compound & system & functional & remark & incorporation energy of the added O relative to O₂ at 0 K, uncorrected [eV] \\
\hline
short-circuited TiN(111)/Pca2_1-Hf₀.₅Zr₀.₅O₂(001)/TiN(111) heterostructure with each electrode terminated by its Ti plane & 8 cation planes thick, ordered alloy, rock-salt TiN strained to fit the film, abrupt single-domain model, polarization counted from cubic fluorite, polarized from bottom to top, with one added O atom between cation planes 1 and 2 from the bottom, one per 79 Å², neutral cell & PBEsol on r2SCAN+rVV10 geometries & not checked against measurements; the film became distorted at an interface & -2.47 \\